anatase TiO2 (I41/amd) by DFT-r2SCAN (remark: the highest of several in any direction) -> zone-center LO phonon frequency 858 cm-1
pyrophanite (manganese titanate) (#148) by DFT-r2SCAN (remark: the highest of several in any direction; with HSE06's ε∞) -> zone-center LO phonon frequency 770 cm-1
wurtzite cadmium sulfide (#186) by DFT (LDA) (remark: the highest of several in any direction) -> zone-center LO phonon frequency 298 cm-1 [expt.: zone-centre LO phonon 36.8 meV, or 297 cm⁻¹ (300 K)]
BaFe12O19 (P63/mmc) by DFT-r2SCAN (remark: the highest of several in any direction; with HSE06's ε∞) -> zone-center LO phonon frequency 723 cm-1
LiNiPO4 (Pnma) by r2SCAN+rVV10 (remark: the highest of several in any direction; with HSE06's ε∞) -> zone-center LO phonon frequency 1182 cm-1
tetragonal sodium thioantimonate (#114) by HSE06+D3 (remark: the highest of several in any direction) -> zone-center LO phonon frequency 422 cm-1
rutile tin dioxide by PBE+D3 (remark: the highest of several in any direction) -> zone-center LO phonon frequency 703 cm-1
zircon-type lutetium orthovanadate by DFT-PBEsol (remark: the highest of several in any direction) -> zone-center LO phonon frequency 955 cm-1
orthorhombic antimony selenoiodide (SbSeI) (#62) by PBE+D3 (remark: the highest of several in any direction) -> zone-center LO phonon frequency 211 cm-1
hexagonal barium manganite (BaMnO3) (#186) by r2SCAN+rVV10 (remark: the highest of several in any direction; with HSE06's ε∞) -> zone-center LO phonon frequency 701 cm-1
GdFeO3 (Pnma) by PBEsol+U, on the crystal relaxed again in that, with a U of 3.5 eV on Fe (remark: the highest of several in any direction) -> zone-center LO phonon frequency 604 cm-1
scheelite-type BaWO4 (I41/a) by r2SCAN+rVV10 (remark: the highest of several in any direction) -> zone-center LO phonon frequency 905 cm-1
YAG garnet by DFT-PBE (remark: the highest of several) -> zone-center LO phonon frequency 818 cm-1
α-gallium nitride by r2SCAN+D3 (remark: the highest of several in any direction) -> zone-center LO phonon frequency 746 cm-1 [expt.: zone-centre LO phonon 735 cm⁻¹ (wurtzite, 298 K)]
rocksalt titanium nitride (#225) by HSEsol (remark: the same as its TO mode, since it is a metal in this method) -> zone-center LO phonon frequency 568 cm-1
layered LiCoO2 (R-3m) by r2SCAN0 (remark: the highest of several in any direction) -> zone-center LO phonon frequency 770 cm-1